## orthorhombic RbVO$_{9}$S$_{2}$ (P2$_{1}$2$_{1}$2$_{1}$, orthorhombic)
DFT (r2SCAN) results
slope of E$_{g}$ versus pressure: -10.5 meV/GPa
computed change in band gap per unit volumetric strain: 0.24 eV
computed volume deformation potential of the minimum direct band gap: 0.24 eV
B: 22.5 GPa

## BaMgPd2 (Pmmn)
DFT (r2SCAN) results
formation energy: -0.58 eV atom⁻¹

## rhombohedral Fe$_{2}$CuS$_{4}$ (R3m, rhombohedral)
DFT (r2SCAN) results
C11: 178 GPa
C12: 74.6 GPa
C13: 67.8 GPa
C33: 188 GPa
C44: 52.7 GPa
C14: 5.4 GPa

## monoclinic Th$_{2}$InRb$_{3}$Te$_{6}$ (C2/m, monoclinic)
r2SCAN+rVV10 results
atomic volume: 40.0 Å³ per atom

## monoclinic Be$_{2}$AgRbF$_{6}$ (C2/c, monoclinic)
DFT (r2SCAN) results
formation energy: -2.97 eV atom⁻¹

## rhombohedral ScTlSe$_{2}$ (R-3m, rhombohedral)
r2SCAN+rVV10 results
bulk modulus B$_{0}$: 51 GPa

## tetragonal BiInPt$_{6}$ (P4/mmm, tetragonal)
DFT (r2SCAN) results
bulk resistivity times mean free path along the axis where the product is largest: 32.6 ×10⁻¹⁶ Ω m²

## rhombohedral MnNiBi$_{2}$O$_{6}$ (R3, rhombohedral)
r2SCAN+U results
average Bi Bader charge: 1.97 e
average Ni Bader charge: 1.36 e
average Mn Bader charge: 1.98 e
average O Bader charge: -1.21 e